Simulation summary

With detailed balance with unit sticking on optB88-vdW//rev-vdW-DF2, we obtain for AlBrI2 adsorbed on Al-terminated γ-TiAl(110) (remark: the same calculation in rev-vdW-DF2 missed its lab check on binding energies; some starts fell apart, so it may be short-lived) a lg(k_des/s⁻¹) at T = 200 °C of -5.5, a lg(k_des/s⁻¹) at T = 300 °C of -1.5 and a lg(k_des/s⁻¹) at T = 400 °C of 1.2.
With PBEsol + transition-state theory with r2SCAN vibrations, we obtain for a native Si interstitial (Siᵢ) in trinickel silicide (Pm-3m) (remark: the same calculation in r2SCAN missed its lab check on diffusion in compounds; its lowest form is Si on Ni's site plus Ni interstitial) a log10 D_d (D_d in cm²/s, diffusivity of the defect itself, T = 300 °C) of -6.8.